DFT (r2SCAN) predicts that silver substituting for platinum (Ag(Pt)) (next to 8 Cu and 4 Pt) in Pt5PdCu6 in #10 (1 in 10) (remark: doubtful: it includes the strain energy of another functional's geometry) has a ΔE_sub of 0.34 eV.
HISS predicts that a neutral As vacancy (site 2 of 2) in HfAs in R3m (28-atom cell) has a density of states within about 0.4 eV of the Fermi energy of 0.249 states/eV per atom.
DFT (r2SCAN) predicts that a neutral Ti vacancy (site 2 of 2) in Ba3Ti4O9 in R-3m (32-atom cell) has an avg. 1NN radial relaxation around the defect (+ outward, − inward) of 0.190 Å and a max. displacement of host atoms of 0.242 Å.
vdW-DF3-opt2 predicts that SrMgAg in Fmmm has a calculated E_gap of 0.00 eV.
DFT (PBEsol) gives Fe5B2Ga in #140 a density of states within about 0.4 eV of the Fermi energy of 0.846 states/eV per atom, a spin polarization around the Fermi energy of -42.47 % and a largest local spin magnetic moment μ_spin of 2.064 μB.
hybrid DFT (HSE06) predicts that lead substituting for tin (Pb(Sn)) (site 1 of 2) in SnSiGe2 in #26 (1 in 8) has a calculated maximum gap around the Fermi energy of 0.280 eV and a calculated E_gap (HOMO-LUMO) of 0.280 eV.
PBEsol+D3 predicts that Mg2AgInSe4 in #121 (remark: doubtful: it includes the strain energy of another functional's geometry) has a ΔHf of -0.79 eV per atom.
DFT (r2SCAN) gives Pd9Te17N in #160 a density of states within about 0.4 eV of the Fermi energy of 0.466 states/eV per atom.
HISS+SOC predicts that the (0001) Ir2CuAl4 surface in #166 (13.3 Å film) (remark: doubtful: it includes the strain energy of another functional's geometry) has a surface formation energy of 1.73 J/m^2.
hybrid DFT (HSE06) gives cadmium substituting for silver (Cd(Ag)) (site 1 of 4) in Ag5Al7 in #6 (1 in 10) a ΔE_sub of 0.54 eV.
DFT (r2SCAN) gives the (110) surface of MoGeO4 in I41md (6.8 Å film) a ⟨dNN⟩ of 1.812 Å, a film thickness (nucleus to nucleus) of 6.884 Å and a shortest interatomic distance of 1.714 Å.
DFT (r2SCAN) gives the (101) TiCuSn4 surface in #124 (8.4 Å film) a density of states within about 0.2 eV of the Fermi energy of 0.642 states/eV per atom.